First-principles data

Zr₂Co₃Si₄ (Cmce), (110) face, 7.2-Å-thick slab; HSE; density of states within about 0.2 eV of the Fermi level 0.397 states/eV per atom
CaAlF₆ (Fm3̄m), (001) face, 4.0-Å-thick slab; GGA-PBEsol; density of states within about 0.2 eV of the Fermi level 1.651 states/eV per atom
Mg3AgCu2 (P4/mmm); GGA-PBEsol; density of states within about 0.2 eV of the Fermi level 0.321 states/eV per atom
Sn2MnTe4 (C2/m), (110) surface, 11.7 Å film; HSE; density of states within about 0.2 eV of the Fermi level 0.363 states/eV per atom; spin polarisation near the Fermi level -1.48 %; largest spin moment on one atom 4.356 μB
Ta₃Mo (I4/mmm), (100) face, 4.6-Å-thick slab; r²SCAN+SOC; density of states within about 0.2 eV of the Fermi level 1.352 states/eV per atom
YNbSi (I4/mmm), (100) face, 5.9-Å-thick slab; HSE; density of states within about 0.2 eV of the Fermi level 0.713 states/eV per atom
Ti₂RuSi₂ (P4/mbm), (100) face, 9.2-Å-thick slab; GGA-PBEsol; density of states within about 0.2 eV of the Fermi level 0.704 states/eV per atom
Zr₂NiSi₂ (C2/m); LDA; density of states within about 0.2 eV of the Fermi level 0.596 states/eV per atom
CuInSn₂ (P4/mmm); vdW-DF3-opt1; density of states within about 0.2 eV of the Fermi level 0.422 states/eV per atom
WRuGe₂ (Fm3̄m), (110) face, 4.3-Å-thick slab; r²SCAN (remark: doubtful); density of states within about 0.2 eV of the Fermi level 0.555 states/eV per atom
CaLaS₂, (110)-oriented film, ≈12-Å-thick layer, film plane {100} in the underlying cubic frame, outermost Ca exchanged for Sr; WC; density of states within about 0.2 eV of the Fermi level 0.327 states/eV per atom
YIr₂GaSi (P4/nmm), (100) face, 10.2-Å-thick slab; r²SCAN; density of states within about 0.2 eV of the Fermi level 0.604 states/eV per atom